Simulation summary

With r2SCAN on r2SCAN+rVV10 geometries, we obtain for a surface N atom (bonded to 5 Ti, and to Mo of the adsorbate; 0.1 Å below the adsorbate-free surface's top heavy atom) beside the adsorbed product of the step MoO2Cl* → MoO2* + Cl* (earlier: MoO2Cl2 dissociates at its bond to Cl) on pristine TiN (100) facet (coverage 0.86 per nm²) (remark: the product may have lower forms) an atoms-in-molecules (AIM) charge on N in the ground state of -1.63 e and a Q$_{Bader}$ of N (final state, incl. core-hole charge) of -1.40 e.
Calculations on an N atom (in C10H25HfN2O; bonded to 2 C and Hf; one of 2 alike) of the adsorbed product of the step O-Hf(NEtMe)3* + tBuOH → O-Hf(NEtMe)2(OtBu)* + HNEtMe (earlier: Hf(NEtMe)4 binds at O-H and loses NEtMe as HNEtMe) on (101) surface of α-cristobalite SiO$_2$ with a single-silanol density of 4.9 nm⁻² (coverage 0.61 per nm²) with r2SCAN on r2SCAN+rVV10 geometries (remark: the product may have lower forms) yield an atoms-in-molecules (AIM) charge on N in the ground state of -1.30 e, a Q$_{Bader}$ of N (final state, incl. core-hole charge) of -1.20 e, a Bader electrons gained by the adsorbate upon core-hole creation (overestimates the charge transfer) of 0.11 and a full span of initial-state N 1s XPS shifts within the set of like atoms (highest − lowest) of 0.24 eV.
With r²SCAN, we obtain for C on N's site next to C on Si's site in beta-Si3N4 (P63/m) (charge -1, on the N site with 3 Si at 1.73 to 1.74 Å) a mean Bader charge per atom for 2 N atoms lying 1.9 Å from the defect center of -1.86 e, a mean Bader charge per atom for 2 Si atoms lying 2.3 Å from the defect center of 3.01 e, a Bader charge of one N atom 2.6 Å from the defect center of -2.20 e, a mean Bader charge per atom for 2 Si atoms lying 3.0 Å from the defect center of 3.07 e, a mean Bader charge per atom for 2 N atoms lying 3.1 Å from the defect center of -2.32 e and a mean Bader charge per atom for 2 N atoms lying 3.3 Å from the defect center of -2.31 e.
Calculations on a surface N atom (bonded to 4 Ta, and to C of the adsorbate; 0.3 Å above the adsorbate-free surface's top heavy atom) beside intact adsorbed acetic acid on distorted, bare (100) slab of cubic TaN (coverage 0.65 per nm²) with r2SCAN on r2SCAN+rVV10 geometries (remark: the thin slab distorts; the surface is metastable, as it has a lower form; at best metastable, as a reacted form is lower) yield an atoms-in-molecules (AIM) charge on N in the ground state of -1.45 e and a Q$_{Bader}$ of N (final state, incl. core-hole charge) of -1.29 e.
Calculations on an N atom (in H3N2; bonded to 2 H and N, and to Ru of the surface) of the adsorbed product of the step N2H4 → NHNH2* + H* (N2H4 dissociates at a bond to H) on bare Ru(0001) surface (coverage 0.99 per nm²) with r2SCAN on r2SCAN+rVV10 geometries (remark: the product may have lower forms) yield an atoms-in-molecules (AIM) charge on N in the ground state of -0.81 e, a Q$_{Bader}$ of N (final state, incl. core-hole charge) of -0.98 e and a Bader electrons gained by the adsorbate upon core-hole creation (overestimates the charge transfer) of 0.63.
With r²SCAN, we obtain for an N atom (bonded to 6 Ti at 1.97 to 2.55 Å; 2.2 Å from the defect's centre; 1.9 Å into the electrode from the electrode's outer plane) at interstitial O (3.2 Å into the electrode from the electrode's outer plane) in a stack of amorphous Al2O3 between TiN(001) electrodes with 5.2 more O per nm² (remark: one small model of the interface; the stack has a lower, rebuilt form) a nitrogen net charge from Bader partitioning of the ground-state density of -1.61 e.
With r2SCAN on r2SCAN+rVV10 geometries, we obtain for an N atom (in C3H8N; bonded to 2 C, and to 2 Zn of the surface) of the adsorbed product of the step Hf(NEtMe)4 → Hf(NEtMe)3* + NEtMe* on bare w-ZnO(10-10) (coverage 0.75 per nm²) (remark: the product may have lower forms) an atoms-in-molecules (AIM) charge on N in the ground state of -1.19 e, a Q$_{Bader}$ of N (final state, incl. core-hole charge) of -1.17 e and a Bader electrons gained by the adsorbate upon core-hole creation (overestimates the charge transfer) of 0.34.
Calculations on Ge$_\text{Al}$-H$_\text{i}$ in AlN (charge 0) with r²SCAN yield a mean Bader charge per atom for 3 N atoms lying 1.9 Å from the defect center of -2.15 e, a mean Bader charge per atom for 2 Al atoms lying 2.2 Å from the defect center of 2.42 e, a mean Bader charge per atom for 2 Al atoms lying 2.7 Å from the defect center of 2.41 e, a mean Bader charge per atom for 2 N atoms lying 2.8 Å from the defect center of -2.39 e, a partial charge q from Bader analysis of one N atom 2.9 Å away from the defect center, the lower in signed value of 2 types there of -2.39 e and a Bader charge of one N atom 2.9 Å from the defect center (higher value of the 2 types at that distance) of -2.18 e.
Calculations on As on Si's site next to N on C's site in 4H-SiC (P63mc) (4H polytype, charge 0, on the Si site with 4 C at 1.88 to 1.89 Å and the C site with 4 Si at 1.88 to 1.90 Å, atom: N with 3 Si at 1.73 to 1.77 Å, part of the defect) with r²SCAN yield a QTAIM atomic charge of N in the ground state of -2.27 e.
With r2SCAN on r2SCAN+rVV10 geometries, we obtain for an N atom (bonded to 2 C and Si; accepting an H bond from O) of intact adsorbed SiMe2(NMe2)2 on OH-terminated amorphous InGaZnO$_4$ (6.9 OH nm⁻²) (coverage 0.86 per nm²) (remark: one small patch, and a learned potential made the glass; the surface is metastable, as it has a lower form; a bond of the surface opens) an atoms-in-molecules (AIM) charge on N in the ground state of -1.54 e, a Q$_{Bader}$ of N (final state, incl. core-hole charge) of -1.33 e and a Bader electrons gained by the adsorbate upon core-hole creation (overestimates the charge transfer) of 0.12.
With r2SCAN on r2SCAN+rVV10 geometries, we obtain for an N atom (in C6H18HfN3; bonded to 2 C and Hf; one of 2 alike) of the adsorbed product of the step Hf(NMe2)4 → Hf(NMe2)3* + NMe2* on clean hexagonal La$_2$O$_3$(0001) (coverage 0.83 per nm²) (remark: the product may have lower forms; a little less sure, as it converged slowly) a Q$_{Bader}$ of N (final state, incl. core-hole charge) of -1.20 e and a Bader electrons gained by the adsorbate upon core-hole creation (overestimates the charge transfer) of 0.19.
Calculations on an N atom (bonded to N, and to Ir of the surface) of intact adsorbed N2O on bare Ir(111) surface (coverage 0.98 per nm²) with r2SCAN on r2SCAN+rVV10 geometries (remark: at best metastable, as a reacted form is lower) yield an atoms-in-molecules (AIM) charge on N in the ground state of -0.30 e, a Q$_{Bader}$ of N (final state, incl. core-hole charge) of -0.68 e and a Bader electrons gained by the adsorbate upon core-hole creation (overestimates the charge transfer) of 0.88.
Calculations on diffusion of interstitial N in Pd (Fm-3m) (at the highest saddle for diffusion in three dimensions, N next to 3 Pd) with r²SCAN (remark: run without spin, though r2SCAN would give the crystal moments) yield a N Bader charge of -0.66 e and a V$_{Bader}$(N) of 7.7 Å^3.
Calculations on an N atom (in C2H7HfNO; bonded to 2 C and Hf, and to Hf of the surface) of the adsorbed product of the step (O)2Hf(NMe2)2* + H2O → (O)2Hf(NMe2)(OH)* + HNMe2 (earlier: Hf(NMe2)4 binds at O-H and loses NMe2 as HNMe2, then the grafted group loses NMe2 as HNMe2 to another O-H) on hydroxylated monoclinic HfO2(-111), with 2.3 terminal OH and 2.3 bridging OH per nm² (coverage 0.76 per nm²) with r2SCAN on r2SCAN+rVV10 geometries (remark: the product may have lower forms) yield an atoms-in-molecules (AIM) charge on N in the ground state of -1.31 e, a Q$_{Bader}$ of N (final state, incl. core-hole charge) of -1.22 e and a Bader electrons gained by the adsorbate upon core-hole creation (overestimates the charge transfer) of 0.27.
With r²SCAN, we obtain for interstitial N in Ti (P63/mmc) (most stable site, N next to 6 Ti) a N Bader charge of -1.93 e and a V$_{Bader}$(N) of 11.1 Å^3.
With r2SCAN on r2SCAN+rVV10 geometries, we obtain for an N atom (bonded to 2 H and N) of intact adsorbed N2H4 on unpassivated silicon (100) in the p(2×2) tilted-dimer structure (coverage 0.85 per nm²) (remark: at best metastable, as a reacted form is lower) an atoms-in-molecules (AIM) charge on N in the ground state of -0.77 e.